DFT results

We ran r2SCAN with HSE06 band edges on S vacancy in wurtzite-stannite Cu2CdGeS4 (Pmn21) (site 4b at 0.23 0.84 0.86, in the growth that favours it most) (remark: further charges may be stable) and found that its defect formation energy with E_F halfway between the VBM and CBM is 1.34 eV.

We ran r2SCAN with HSE06 band edges on Sn-site Sb (SbSn) in orthorhombic SnCaSr (Pnma) (defect formation energy minimized over growth conditions) and found that its defect formation energy with E_F halfway between the VBM and CBM is -0.10 eV.

When O-site Cl (ClO) in cubic Bi12SiO20 (I23) (8c site (0.2, 0.2, 0.2), most favorable growth conditions for this defect) is calculated with r2SCAN with HSE06 band edges (remark: further charges may be stable), the defect formation energy with E_F halfway between the VBM and CBM is 1.13 eV.

When Ge vacancy in rutile GeO2 (P42/mnm) (in the growth that favours it most) is calculated with r2SCAN with HSE06 band edges, the defect formation energy with E_F halfway between the VBM and CBM is 8.36 eV.

We ran r2SCAN with HSE06 band edges on a missing Te atom (VTe) in monoclinic Bi2TeO6 (P2_1/c) (at the chemical potentials of the host's decomposition phases) and found that its defect formation energy with E_F halfway between the VBM and CBM is 3.29 eV.

We ran r2SCAN+rVV10 with HSE06 band edges on Sn-site Al (AlSn) in tetragonal Sn2BeMgAs4 (I-4) (defect at 2d (0, 0.5, 0.75), synthesis conditions under which it forms most readily) and found that its defect formation energy with E_F halfway between the VBM and CBM is 0.36 eV.

We ran r2SCAN with HSE06 band edges on H in an interstitial position (H_i) in chalcopyrite BeSiAs2 (I-42d) (defect formation energy minimized over growth conditions) and found that its defect formation energy with E_F halfway between the VBM and CBM is 2.18 eV.

When a missing N atom (VN) in spinel Sn3N4 (at the chemical potentials of the host's decomposition phases) is calculated with r2SCAN with HSE06 band edges, the defect formation energy with E_F halfway between the VBM and CBM is 0.56 eV.